Computed values

VSn2 on ZnO(10-10) was studied in r2SCAN with HSE06 band edges (remark: this method failed its lab check), where its Ec − EF at the interface equals 0.07 eV and its EF − Ev at the interface equals 2.43 eV.
the GaP(110) (F-43m)/LiZnP(110) (F-43m) heterointerface was studied in r2SCAN+rVV10 with HSE06 band edges, where its hole barrier from GaP into LiZnP equals -0.44 eV and its electron barrier from LiZnP into GaP equals -0.08 eV.
Within r2SCAN with HSE06 band edges, crystalline Zr3Ta on amorphous HfO2 with 2 O/nm² between them (remark: a learned potential made the glass; doubtful) is found to have an EF − Ev at the interface of 4.336 eV.
R-3m NaScO2(0001) on P-43m Cu3VS4(110) was studied in r2SCAN+rVV10, where its interface separation energy equals 1.28 J/m2, its shortest nearest-neighbour distance across the interface equals 1.93 Å and its interface dipole Δ equals -5.75 eV.
HfMo2(100) (Fd-3m) deposited on ZnAs(100) (Pbca) was studied in r2SCAN+rVV10, where its shortest nearest-neighbour distance across the interface equals 2.48 Å and its interface dipole Δ equals -1.49 eV.
Within r2SCAN+rVV10, Ag(111) (Fm-3m) deposited on NiTiO3(0001) (R-3) is found to have a shortest nearest-neighbour distance across the interface of 2.67 Å and an interface dipole Δ of 0.40 eV.
Within r2SCAN+rVV10, MoSe2(0001) (P63/mmc) deposited on Sr2TiO4(001) (I4/mmm) is found to have an interface separation energy of 0.44 J/m2, a shortest nearest-neighbour distance across the interface of 3.29 Å and an interface dipole Δ of 0.61 eV.
Within r2SCAN+rVV10 with HSE06 band edges, a RuAl(110) coating on wurtzite-structured BeO(10−10) is found to have an Ec − EF at the interface of 5.18 eV.
Within r2SCAN+rVV10, a TiN(001) coating on rock salt-structured NaF(110) is found to have an interfacial distance of 2.19 Å.
Fm-3m LaN(100) on F-43m TiNiSn(100) was studied in r2SCAN+rVV10, where its interface separation energy equals 1.51 J/m2, its shortest nearest-neighbour distance across the interface equals 1.86 Å and its interface dipole Δ equals -1.46 eV.
the Sm2O2S(0001) (P-3m1)/La2SiO5(100) (P21/c) heterointerface was studied in r2SCAN+rVV10 with HSE06 band edges (remark: 4f levels left out), where its hole barrier from Sm2O2S into La2SiO5 equals 1.36 eV and its electron barrier from La2SiO5 into Sm2O2S equals -0.95 eV.
Within r2SCAN+rVV10, Fm-3m Ir(111) on Immm Li2PdO2(001) (remark: this method failed a lab check: work of separation) is found to have an interface separation energy of 0.90 J/m2.